Hf in place of one Al atom in the top plane of the Al/Ir-terminated IrAl(110) surface was studied in rev-vdW-DF2 (remark: this method missed its lab check on pure metals), where its E_sub (Hf replacing Al, solid Hf and Al as references) equals -0.39 eV and its impurity segregation energy, E(this site) − E(same site type 4.4 Å deep) equals -0.63 eV.

Within RPBE on rescaled rev-vdW-DF2 geometries, substitutional In on one Si site 3.2 Å below the Si-terminated Mo3Si(110) surface (remark: the same calculation in rev-vdW-DF2 missed its lab check on pure metals) is found to have a substitutional incorporation energy (In source: gaseous InH3 minus 3/2 H2, Si sink: crystalline Si) of 0.47 eV.

one S dopant at a first-layer Pt lattice site of the Pt(111) slab (off-site relaxation of S) was studied in RPBE on rescaled rev-vdW-DF2 geometries (remark: the same calculation in rev-vdW-DF2 missed its lab check on pure metals; metastable, as the impurity lies lower away from the site), where its incorporation energy of S in place of Pt (vs. gaseous H2S less H2 for S, crystalline Pt for the removed atom) equals -0.12 eV and its impurity segregation energy, E(this site) − E(same site type 4.6 Å deep) equals -1.40 eV.

Within RPBE on rescaled rev-vdW-DF2 geometries, Si in place of one Pd atom 1.9 Å below the Pd(100) surface (remark: the same calculation in rev-vdW-DF2 missed its lab check on pure metals) is found to have an E_sub (Si replacing Pd, solid Si and Pd as references) of -1.95 eV and an impurity segregation energy, E(this site) − E(same site type 3.9 Å deep) of -0.08 eV.

substitutional Cu on the Si site 4.5 Å below the Mo/Si-terminated (110) surface of tetragonal MoSi2 was studied in rev-vdW-DF2 (remark: this method missed its lab check on pure metals; run without spin, though it may be magnetic), where its E_sub (Cu replacing Si, solid Cu and Si as references) equals 1.71 eV.

the Al_Co defect 3.8 Å beneath the Si-terminated (111) surface of CoSi2 was studied in r2SCAN+rVV10 on rescaled rev-vdW-DF2 geometries (remark: the same calculation in rev-vdW-DF2 missed its lab check on pure metals; the thin clean slab is slightly more stable with its upper planes slid), where its Al-on-Co substitutional formation energy E_form with chemical potentials from the elemental solids (Co ferromagnetic) equals 2.34 eV.

Ru at an Ta site in a-TaN (sample mean, one value per site) was studied in PBEsol on r2SCAN geometries (remark: not checked against measurements; a learned potential made the glass), where its substitution energy relative to bulk Ru and bulk Ta equals 2.47 eV.

Within PBEsol on r2SCAN geometries, Au at an Ta site in a-Ru37Ta37N26 (sample mean, one value per site) (remark: not checked against measurements; a learned potential made the glass; only 2 sites gave a value) is found to have a substitution energy relative to bulk Au and bulk Ta of 2.78 eV.

Within RPBE on rescaled rev-vdW-DF2 geometries, one S dopant at a first-layer Rh lattice site of the Rh(111) slab (off-site relaxation of S) (remark: the same calculation in rev-vdW-DF2 missed its lab check on pure metals) is found to have an incorporation energy of S in place of Rh (vs. gaseous H2S less H2 for S, crystalline Rh for the removed atom) of -0.26 eV and an impurity segregation energy, E(this site) − E(same site type 4.3 Å deep) of -1.80 eV.

substitutional Ni on one Si site 0.4 Å below the Si-terminated TaSi2(10-12) surface was studied in r2SCAN+rVV10 on rescaled rev-vdW-DF2 geometries (remark: the same calculation in rev-vdW-DF2 missed its lab check on pure metals), where its E_sub (Ni replacing Si, vs. solid Si and FM solid Ni) equals 1.31 eV and its impurity segregation energy, E(this site) − E(same site type 4.2 Å deep) equals 0.15 eV.

Cl in place of one Al atom 2.7 Å below the Al-terminated γ-TiAl(110) surface (indices of the four-atom cell, Cl relaxes off the site) was studied in RPBE on rescaled rev-vdW-DF2 geometries (remark: the same calculation in rev-vdW-DF2 missed its lab check on pure metals), where its Cl-for-Al substitutional energy with μ(Cl) = E(HCl, gas) − ½E(H2, gas) and μ(Al) = E(solid Al) per atom equals 2.80 eV and its impurity segregation energy, E(this site) − E(same site type 5.5 Å deep) equals -0.07 eV.

silicon substituting for a single nickel atom 4.4 Å beneath the nickel-terminated (100) surface of delta-Ni2Si (lattice constants ordered b < a < c) was studied in r2SCAN+rVV10 on rescaled rev-vdW-DF2 geometries (remark: the same calculation in rev-vdW-DF2 missed its lab check on pure metals; the clean slab may be magnetic), where its Si-on-Ni substitutional formation energy E_form with chemical potentials from the elemental solids (Ni ferromagnetic) equals 1.53 eV.

the Pt_Al defect 4.3 Å beneath the Al/Rh-terminated (110) surface of RhAl was studied in rev-vdW-DF2 (remark: this method missed its lab check on pure metals), where its E_sub (Pt replacing Al, solid Pt and Al as references) equals 2.73 eV.

Within BEEF-vdW on rescaled rev-vdW-DF2 geometries, one Co dopant at a first-layer Ta lattice site of the Ta(110) slab (remark: the same calculation in rev-vdW-DF2 missed its lab check on pure metals; a lower magnetic state may have been missed) is found to have an E_sub (Co replacing Ta, vs. solid Ta and FM solid Co) of -0.29 eV.

Within BEEF-vdW on rescaled rev-vdW-DF2 geometries, Sn in place of one Si atom in the top plane of the Si-terminated IrSi(011) surface (axes b < a < c) (remark: the same calculation in rev-vdW-DF2 missed its lab check on pure metals) is found to have an E_f(Sn_Si) with μ_Sn from solid α-Sn and μ_Si from solid Si of 0.20 eV.

Ru on Ti's site in amorphous TiB2 (mean over sites) was studied in PBEsol on r2SCAN geometries (remark: not checked against measurements; a learned potential made the glass), where its substitution energy relative to bulk Ru and bulk Ti equals 1.18 eV.